Simulation summary

We ran rev-vdW-DF2 on MoO₂Cl₂ adsorbed on H-precovered Mo(110) with 5.3 H atoms per nm² (simulation cell of 1.12 nm² in the surface plane) (remark: it may split as it lands) and found that its shortest Mo(adsorbate)–Mo(surface) bond length is 2.29 Å, its minimum bond length from adsorbed-species chlorine to surface molybdenum is 2.58 Å, its minimum bond length from adsorbed-species oxygen to surface molybdenum is 2.06 Å, its d_max(Mo-Cl) within the adsorbate is 2.60 Å and its d_max(Mo-O) within the adsorbate is 2.14 Å.
We ran rev-vdW-DF2 on Mo(N(CH3)2)3N adsorbed on Mo/N-terminated β-Mo2N(001) and found that its shortest Mo(adsorbate)–Mo(surface) bond length is 2.94 Å, its minimum bond length from adsorbed-species nitrogen to surface molybdenum is 2.04 Å, its d_max(Mo-N) within the adsorbate is 2.24 Å and its d_max(C-N) within the adsorbate is 1.47 Å.